Within r²SCAN+rVV10, PtTaNbTe6 (Cm) is found to have a D(E) averaged from about 0.4 eV below to about 0.4 eV above EF of 0.269 states/eV per atom, an arithmetic mean of the Voigt and Reuss shear moduli of 15.77 GPa, an isotropic Young's modulus in the Voigt–Reuss–Hill (VRH) scheme of 40.82 GPa, a mixing energy relative to PtNb2Te6 and PtTa2Te6 in the C2/m structure of -0.057 meV atom⁻¹ and a Voigt-Reuss-Hill Poisson ratio ν_VRH of 0.294. A Ti_Y center in yttrium molybdenum oxide Y3MoO6 (R-3) (16.7% Ti-doped) was studied in OFR2 (remark: doubtful: the moment doesn't fit the electron count, so bands are partly filled on this k-mesh), where its total spin magnetic moment of the cell equals 6.006 μ_B and its maximum spin magnetic moment on a single atom equals 2.333 μ_B. Within GAM, the (11-20) surface of BaIrSbO6 (P312) (10.6 Å film) is found to have a VBM depth below vacuum of 5.33 eV. Within HSE06 hybrid DFT, OPbSb2Sr3 (I4mm) is found to have a calculated E_gap of 1.17 eV.